At the PBE level, L12 LuPt3 [Pm-3m] shows a bulk modulus K of 183 GPa.
According to r2SCAN, La2Co3O9 [P-3m1] has a bulk modulus K of 179 GPa.
According to r2SCAN, AlB2-type LuB2 [P6/mmm] has a bulk modulus K of 183 GPa.
At the r2SCAN level, KTa(PO4)2 [C2/m] shows a bulk modulus K of 34 GPa.
According to r2SCAN+rVV10, magnesium carbonate (MgCO3) [P63/mmc] has a bulk modulus K of 114 GPa. Measurements on MgCO3 (magnesite, R-3c) find a bulk modulus of 103 GPa (powder, K0' = 4, high-pressure X-ray diffraction).
According to r2SCAN, Mo3Co2Be18 [Fd-3m] has a bulk modulus K of 161 GPa.
At the PBE level, EuIr3Si2 [Imma] shows a bulk modulus K of 182 GPa.
At the PBE level, TiAsTe [Immm] shows a bulk modulus K of 81 GPa.
At the r2SCAN+rVV10 level, cubic cesium antimonide [Fm-3m] shows a bulk modulus K of 13 GPa.
According to r2SCAN, La2FeReN6 [Fm-3m] has a bulk modulus K of 226 GPa.
According to r2SCAN, Cr3Ga [Pm-3n] has a bulk modulus K of 92 GPa.
At the r2SCAN+rVV10 level, CdTeO3 [Aem2] shows a bulk modulus K of 83 GPa.
At the r2SCAN level, V4Zn2O [P4/mmm] shows a bulk modulus K of 117 GPa.
According to PBE, Er2WOs3 [P63/mmc] has a bulk modulus K of 206 GPa.
At the PBE level, MnInO3 [P63/mmc] shows a bulk modulus K of 167 GPa.
According to r2SCAN, lead palladium oxide (PbPdO2) [Imma] has a bulk modulus K of 96 GPa.
According to r2SCAN+rVV10, Pa3Rh3Sb4 [I-43d] has a bulk modulus K of 143 GPa.
At the r2SCAN level, CsRh2As2 [I4/mmm] shows a bulk modulus K of 52 GPa.
At the r2SCAN level, ScPdIn2 [Cmcm] shows a bulk modulus K of 97 GPa.
According to PBE, PdPt4Ga2Al [Pbam] has a bulk modulus K of 181 GPa.
According to PBE, Mg3BeB5 [P-62m] has a bulk modulus K of 126 GPa.
At the r2SCAN level, LiYSiO4 [I-4] shows a bulk modulus K of 129 GPa.
At the PBE level, palladium dioxide (PdO2) [Pbcn] shows a bulk modulus K of 186 GPa.
According to PBE, terbium tantalate (TbTaO4) [P2/c] has a bulk modulus K of 143 GPa.
According to r2SCAN+rVV10, Hg3Au2S4 [Pban] has a bulk modulus K of 33 GPa.
At the r2SCAN+rVV10 level, CsTlF2 [C2/c] shows a bulk modulus K of 24 GPa.
According to PBE, Ce3S4 [I-43d] has a bulk modulus K of 69 GPa.
At the PBE level, Rh3Te2 [Cmcm] shows a bulk modulus K of 149 GPa.
According to r2SCAN, Ca3Al2As4 [C2/c] has a bulk modulus K of 55 GPa.
According to r2SCAN+rVV10, RbWMo2S3 [Pm] has a bulk modulus K of 43 GPa.
According to r2SCAN, NbNiP [Pnma] has a bulk modulus K of 234 GPa.
At the r2SCAN+rVV10 level, Tl3VO4 [Imm2] shows a bulk modulus K of 34 GPa.